Computed values

Al₄Ni(10-11) slab in R-3m, 9.8 Å film; DFT-LDA (remark: doubtful: it includes the strain energy of another functional's geometry); surface energy 1.20 J/m²
C54 TiSi2 in Fddd, (010) surface, 12.3 Å film; GGA-PBE (remark: doubtful: it includes the strain energy of another functional's geometry); surface energy 1.90 J/m²
MgLu in P-6m2, (11-20) surface, 4.9 Å film; GGA-PBEsol; surface energy 0.95 J/m²
CdAgSb(110) slab in F-43m, 11.6 Å film; GGA-PBE (remark: doubtful: it includes the strain energy of another functional's geometry); surface energy 0.45 J/m²
Ni₂Pd₄Si₃(010) slab in Amm2, 10.6 Å film; MACE-MPA-0 (machine-learned potential); surface energy 1.69 J/m²
YN(001) slab in Fm-3m, 12.1 Å film; GGA-PBE (remark: doubtful: it includes the strain energy of another functional's geometry); surface energy 0.91 J/m²
IrNiSi2 in Pmc21, (010) surface, 6.0 Å film; GGA-PBE; surface energy 2.63 J/m²
ZnBe₃STeSe₂(010) slab in Cm, 7.6 Å film; r2SCAN+D4; surface energy 0.70 J/m²
Al₃NiPt(11-20) slab in P3m1, 4.1 Å film; DFT-LDA (remark: doubtful: it includes the strain energy of another functional's geometry); surface energy 1.80 J/m²
CoFeO₂(110) slab in P4/mmm, 6.3 Å film; MACE-MPA-0 (machine-learned potential) (remark: not the ground state); surface energy 0.87 J/m²
VNa₃O₄(100) slab in I-42m, 10.0 Å film; GGA-PBEsol; surface energy 0.74 J/m²
Al₂Ti₄CN(11-20) slab in P-3m1, 7.6 Å film; GGA-PBE; surface energy 2.33 J/m²
TiMoN in I-4m2, (100) surface, 6.3 Å film; MACE-MPA-0 (machine-learned potential); surface energy 1.97 J/m²
monoclinic Cu2GeS3 in Cc, (010) surface, 11.1 Å film; DFT-LDA (remark: doubtful: it includes the strain energy of another functional's geometry); surface energy 0.63 J/m²
Pt₂Mo(010) slab in Immm, 9.8 Å film; GGA-PBEsol; surface energy 3.13 J/m²
Sn₃SSe₂(10-10) slab in P-3m1, 3.6 Å film; LAK (remark: doubtful: it includes the strain energy of another functional's geometry); surface energy 0.28 J/m²